K1 Rb1 Sb2 Zn2 (P3̄m1, no. 164); LDA; ΔHf -0.32 eV atom⁻¹
As3 Ga2 In2 Sb1 (Amm2, no. 38); PBEsol+D3(BJ); ΔHf -0.12 eV atom⁻¹
Mo4 Ti3 (R3̄m, no. 166); r2SCAN; ΔHf -0.11 eV atom⁻¹
Ba1 Pt2 Zn2 (I4/mmm, no. 139); AM05; ΔHf -0.55 eV atom⁻¹